First-principles data

monoclinic Ba$_{2}$As$_{5}$P (Cm, no. 8) / HSE / mean distance from P to its 2 nearest neighbours 2.308 Å / mean distance from As to its 2 nearest neighbours 2.394 Å
FeRhCu2 (I-4m2), (100) surface, 7.3 Å film / r²SCAN / net moment 1.02 μB/atom
intermetallic AuAgIn, (001)-cut slab, thickness ~9 Å, Cu replacing the outermost Au atoms / r²SCAN (remark: doubtful) / work function 4.28 eV
In$_{2}$Te$_{5}$(I) (Cc, no. 9), Si at the In position (site 2 of 2), 12.5% Si-doped / HSE06+D3(BJ) / theoretical widest gap near the Fermi level 0.868 eV / theoretical gap between filled and empty levels 0.000 eV